Simulation summary

PBEsol run on PdNF [No. 2], Cl_F center, sublattice concentration 1/12 finished: substitutional energy = 1.30 eV
r2SCAN+rVV10 run on Mo₄SSe₂Te₅ [No. 8], N_Se center (site 2 of 2), sublattice concentration 1/4 finished: substitutional energy = 1.41 eV
r²SCAN run on Th₃P₄ [No. 220], Si_P center, sublattice concentration 1/16 finished: substitutional energy = 2.43 eV
BEEF-vdW run on Hf2FeIr [Fm-3m], Ti substituting for Hf, 1 in 16 (remark: doubtful: it includes the strain energy of another functional's geometry) finished: substitutional energy = 0.21 eV
PET-OMat-S (machine-learned potential) run on Ge₂SeTe [No. 160], Br_Te center, sublattice concentration 1/7 finished: substitutional energy = -0.12 eV
PBEsol run on RuIr₃ [No. 194], Co_Ir center, sublattice concentration 1/18 finished: substitutional energy = 0.08 eV
SevenNet-l3i5 (machine-learned potential) run on TaCoCuAl [No. 99], Fe_Co center, sublattice concentration 1/8 finished: substitutional energy = 0.27 eV
r²SCAN run on Ti3Pt4Si4 [C2/m], Sn substituting for Si (next to 6 Pt and 3 Ti), 1 in 12 finished: substitutional energy = 1.74 eV
PBEsol run on TiNi₂ZnAl₄ [No. 139], substitutional vanadium on the titanium site, sublattice concentration 1/4 (remark: doubtful: it relaxed to a cell whose proportions differ from the given one's by over 8%) finished: substitutional energy = 0.61 eV
PBEsol run on Y₈CGe₃Te₄ [No. 166], As_Ge center, sublattice concentration 1/6 finished: substitutional energy = -1.64 eV
PET-OMat-S (machine-learned potential) run on NdCoSi₃ [No. 107], Ce_Nd center, sublattice concentration 1/5 finished: substitutional energy = -0.29 eV
HSE06 run on Cu₂ZnSiS₂Te₂ [No. 42], As_S center, sublattice concentration 1/8 (remark: doubtful: it includes the strain energy of another functional's geometry) finished: substitutional energy = 1.45 eV
r2SCAN+SOC run on Pd2Se3 [R-3c], S substituting for Se, 1 in 24 (remark: doubtful: it includes the strain energy of another functional's geometry) finished: substitutional energy = 0.09 eV
PBEsol run on Hf₂TiC₃ [No. 164], B_C center (site 3 of 4), sublattice concentration 1/24 finished: substitutional energy = 1.27 eV
r²SCAN run on hexagonal Ga₂S₃, Ge_S center (site 3 of 3), sublattice concentration 1/18 finished: substitutional energy = 2.25 eV
PBEsol run on La5Si3O [P63/mcm], S substituting for O, 1 in 4 finished: substitutional energy = 1.91 eV
PET-OMat-S (machine-learned potential) run on K₂NaInBr₄ [No. 10], Pb_In center, sublattice concentration 1/4 finished: substitutional energy = 0.80 eV
r²SCAN run on InAlBP3 [P3m1], As substituting for P (next to 1 B), 1 in 27 finished: substitutional energy = 0.51 eV
MACE-MPA-0 (machine-learned potential) run on C11b MoGe₂, Er_Mo center, sublattice concentration 1/9 finished: substitutional energy = -0.05 eV
vdW-DF3-opt1 run on Ga₇AlP₂As₆ [No. 160], In_Ga center (site 4 of 7), sublattice concentration 1/21 (remark: doubtful: it includes the strain energy of another functional's geometry) finished: substitutional energy = 0.28 eV
r2SCAN+D3(BJ) run on CdAs₂ [No. 98], Ag_As center, sublattice concentration 1/16 finished: substitutional energy = 1.92 eV
r²SCAN run on IrCu2 [P-3m1], Ag substituting for Cu, 1 in 18 finished: substitutional energy = 0.51 eV
HSE06 run on Cu₄NiSi₂S₇ [No. 1], Ge_Si center, sublattice concentration 1/4 (remark: doubtful: it includes the strain energy of another functional's geometry) finished: substitutional energy = 0.93 eV
PBEsol run on LaPtAuAl₅ [No. 44], Sr_La center, sublattice concentration 1/4 finished: substitutional energy = 0.52 eV